DFT results

ThOTe in P4/nmm, no. 129 was studied in DFT (PBEsol), where its bulk modulus equals 101 GPa.

Within PET-OMat-S (machine-learned potential), intermetallic RhRu2Ag in P3m1, no. 156 is found to have a bulk modulus of 193 GPa.

Measurements on NiO (Fm-3m) find a bulk modulus of 199 GPa (bunsenite, isothermal, XRD compression). Within rigid-ion Morse (force field), NiO in Fm-3m (remark: not the ground state) is found to have a bulk modulus of 195 GPa.

intermetallic EuBi3 in P4/mmm, no. 123 was studied in DFT (PBEsol), where its bulk modulus equals 53 GPa.

Within SevenNet-0 (machine-learned potential), intermetallic TiTaMoCo9 in P4mm, no. 99 is found to have a bulk modulus of 207 GPa.

Within PET-OMAD-S (machine-learned potential), ordered Cd0.875Hg0.125Se0.75Te0.25 in Amm2, no. 38 is found to have a bulk modulus of 48 GPa.

Within PBE+D3(BJ), B4N3P in P-6m2, no. 187 is found to have a bulk modulus of 105 GPa.

ordered In0.75Ga0.25N in P-43m, no. 215 was studied in DFT (PBE), where its bulk modulus equals 131 GPa.

In the lab, TiC (Fm-3m) shows a bulk modulus of 242.2 GPa (rock-salt). rock salt TiC was studied in AM05, where its bulk modulus equals 272 GPa.

Within PET-OMAD-S (machine-learned potential), ordered W0.25Mo0.75N in P-3m1, no. 164 is found to have a bulk modulus of 352 GPa.

Within PET-OMat-S (machine-learned potential), ZrTiMoN3 in P3m1 is found to have a bulk modulus of 270 GPa.

the copper nickel oxide Cu5NiO8 in R-3m, no. 166 was studied in MACE-MPA-0 (machine-learned potential), where its bulk modulus equals 156 GPa.

Within PET-OMat-S (machine-learned potential), the nickel tungsten oxide Ni3WO6 in R3, no. 146 is found to have a bulk modulus of 162 GPa.

Within CHGNet 0.3.0 (machine-learned potential), SnOS in P213 is found to have a bulk modulus of 106 GPa.

Within SevenNet-0 (machine-learned potential), ordered Sn0.5Si0.25Ge0.25O2 in Cmmm, no. 65 is found to have a bulk modulus of 217 GPa.

HLuO2 in Pmn2_1, no. 31 was studied in DFT (PBE), where its bulk modulus equals 107 GPa.

Within PBE+D3(BJ), Mg2AsCl in R3m is found to have a bulk modulus of 27 GPa.

Ta2RuNiSi2 in R-3m was studied in PET-OMat-S (machine-learned potential), where its bulk modulus equals 160 GPa.

Within PET-OMat-S (machine-learned potential), intermetallic FeCo2Mn in C2/m, no. 12 is found to have a bulk modulus of 151 GPa.

Within SevenNet-l3i5+D3(BJ) (machine-learned potential), ordered Rb0.5Na0.5TaO3 in P4/mmm, no. 123 is found to have a bulk modulus of 192 GPa.

intermetallic Ru4Pt2NiAl7 in P4mm, no. 99 was studied in MACE-MPA-0 (machine-learned potential), where its bulk modulus equals 197 GPa.

the indium gallium aluminum antimonide InGaAlSb3 in Cm, no. 8 was studied in DFT (PBEsol), where its bulk modulus equals 49 GPa.

Within DFT (PBEsol), RuGa in Pm-3m (on the lattice of RuSi) is found to have a bulk modulus of 332 GPa.

intermetallic Al2Ti in Fm-3m, no. 225 was studied in DFT (PBEsol), where its bulk modulus equals 75 GPa.